First-principles data

Crystal & Symmetry & Functional & Energy separation between the two highest valence bands [eV] \\
\hline
CsAlP$_{2}$Se$_{2}$S$_{5}$ & C2, monoclinic & r²SCAN+rVV10 & 0.13 \\
Na7O2Br3 & I4/mmm & r²SCAN & 0.00 \\
PtHBr & Ama2, orthorhombic & r²SCAN+rVV10 & 0.11 \\
lead mercury cadmium fluoride PbHg$_{2}$CdF$_{8}$ & I$\bar{4}$m2, tetragonal & r²SCAN & 1.17 \\
aluminum antimonide & P4$_{2}$/mnm, tetragonal & r²SCAN+rVV10 & 0.00 \\
mercury cadmium telluride HgCdTe$_{2}$ & R3m, rhombohedral & r²SCAN+rVV10 & 0.00 \\
CdIn2GeAs4 & I-42m & r²SCAN+rVV10 & 0.02 \\
CaAlO(BO$_{3}$) & Ccc2, orthorhombic & r²SCAN & 0.00 \\
C10H17N3PbS2 & P-1 & r²SCAN+rVV10 & 0.05 \\
barium calcium tungsten nitride BaCa$_{2}$WN$_{4}$ & Pmn2$_{1}$, orthorhombic & r²SCAN & 0.00 \\
Sn$_{2}$TeAt$_{2}$ & R$\bar{3}$m, rhombohedral & r²SCAN+rVV10 & 1.39 \\
monoclinic Ga2S3 & Cc & r²SCAN & 0.50 \\
bismuth rhodium fluoride BiRhF$_{6}$ & R$\bar{3}$, rhombohedral & r²SCAN & 0.11 \\
C16H20N2O2 & P1 & r²SCAN+rVV10 & 0.05 \\
CsPaPo$_{3}$ & Pm$\bar{3}$m, cubic & r²SCAN+rVV10 & 0.00 \\
Cs2AcScSe4 & P2/m & r²SCAN+rVV10 & 0.03 \\